Within DD-PBE0 on HSE06 geometries, Mn on the Si site in beta-silicon nitride (P6_3/m, hexagonal) (charge -2, spin 5/2, about Cs symmetry, nucleus: N with 2 Si at 1.64 Å and 1 Mn at 1.99 Å, 1.99 Å from the atom with the most spin) is found to have an isotropic ¹⁴N hyperfine coupling a of 1.13 MHz, an axial ¹⁴N hyperfine coupling b (A∥ = a + 2b) of 0.45 MHz, a quadrupole coupling eQVzz/h of ¹⁴N of 1.45 MHz and a net spin on the atom (in its Voronoi cell) of 0.074 electrons.